First-principles data

Ca2Ni3AlSi4 (calcium nickel aluminum silicide) (P-4m2, #115), neutral silicon monovacancy (V(Si)) (site 3 of 3), 30-atom cell; r2SCAN+rVV10; electronic DOS in a window of about ±0.4 eV centered on the Fermi energy: 0.452 states/eV per atom
RbTlClBr (P4/mmm, #123), neutral rubidium monovacancy (V(Rb)), 32-atom cell, from the pure elements; vdW-DF (remark: doubtful: it includes the strain energy of another functional's geometry); ΔEf: 4.5 eV
Mo2S3Se (Pmc21), sheet, 4 layers; r2SCAN+D3(BJ)-ATM; calculated lowest direct bandgap: 0.587 eV
ordered In0.6Ga0.4P0.4Sb0.6 (R3m, #160), (11-20) facet, 6.5 Å film; HSE06; EA: 4.4 eV
alpha-AgVO3 (C2/c), (001) surface, 5.3 Å film; r2SCAN+D3(BJ); ionization potential: 7.2 eV
MgHg2Se3 (magnesium mercury selenide) (Cm, #8); PBEsol; enthalpy of formation: -0.5 eV atom⁻¹
Sr8Ag (I4/mmm); HSE06; calculated energy band gap: 0.0 eV
intermetallic La4PdNi (P4/mcc, #124), (101) facet, 9.5 Å film; r2SCAN; electronic DOS in a window of about ±0.2 eV centered on the Fermi energy: 1.155 states/eV per atom
Sc4In3N7 (scandium indium nitride) (Immm, #71), neutral scandium monovacancy (V(Sc)) (site 2 of 2), 28-atom cell, from the pure elements; LDA (remark: doubtful: it includes the strain energy of another functional's geometry); ΔEf: 9.5 eV
θ-TaN (P-6m2, #187), niobium dopant on a tantalum site (Nb(Ta)), 25% Nb; PBEsol; electronic DOS in a window of about ±0.4 eV centered on the Fermi energy: 0.090 states/eV per atom
IrPTe (Pca21, #29), (010) facet, 12.1 Å film; HSE06; calculated lowest direct bandgap: 1.335 eV
intermetallic Ag2Zn5Al (I4/mmm, #139), neutral zinc monovacancy (V(Zn)) (next to 4 Ag and 8 Zn), 32-atom cell, from the pure elements; HSE06 (remark: doubtful: it includes the strain energy of another functional's geometry); ΔEf: 0.2 eV
intermetallic Y2Pt2In3 (C2/m, #12), (001) facet, 6.8 Å film; r2SCAN; electronic DOS in a window of about ±0.2 eV centered on the Fermi energy: 0.604 states/eV per atom
Li3TaO4 (lithium tantalum oxide) (C2/m, #12), (010) facet, 6.1 Å film; SevenNet-l3i5 (machine-learned potential); surface formation energy: 1.0 J/m2
CsBeBr3 (cesium beryllium bromide) (Cmc21, #36), sulfur dopant on a bromine site (S(Br)) (next to 2 Be), 1 in 18; DSH (remark: doubtful); calculated largest eigenvalue gap in the neighborhood of the Fermi level: 4.220 eV
SrMn2F6 (strontium manganese fluoride) (P-31m, #162), (10-11) facet, 14.0 Å film; r2SCAN; ionization potential: 4.9 eV
NaLa2FeO6 (R-3); r2SCAN+rVV10; maximum spin magnetic moment on a single atom: 2.476 μ_B
ScTeS (Cmcm, #63); r2SCAN+SOC; electronic DOS in a window of about ±0.4 eV centered on the Fermi energy: 0.271 states/eV per atom
HgAsP (R3m, #160), (11-20) facet, 8.7 Å film; HISS+SOC; calculated energy band gap: 0.3 eV
intermetallic Rh7Pt5 (C2/m, #12); PBEsol; enthalpy of formation: 0.0 eV atom⁻¹
CsH2SI (P21/m, #11), tellurium dopant on an iodine site (Te(I)), 1 in 6; PBEsol; M_tot per cell: 1.002 μ_B; maximum spin magnetic moment on a single atom: 0.419 μ_B
KGaCr2O8 (potassium gallium chromium oxide) (C2/m, #12); DD-r2SCANH; calculated largest eigenvalue gap in the neighborhood of the Fermi level: 5.194 eV; calculated E_LUMO − E_HOMO: 5.194 eV
In2Al5P2As5 (Cm, #8), neutral antisite phosphorus on the arsenic sublattice (P(As)) (site 3 of 5), 42-atom cell, from the pure elements; r2SCAN+SOC; ΔEf: -0.1 eV
Pd5BiAs (palladium bismuth arsenide) (P4/mmm, #123), neutral antisite bismuth on the arsenic sublattice (Bi(As)), 28-atom cell; optB88-vdW; electronic DOS in a window of about ±0.4 eV centered on the Fermi energy: 0.526 states/eV per atom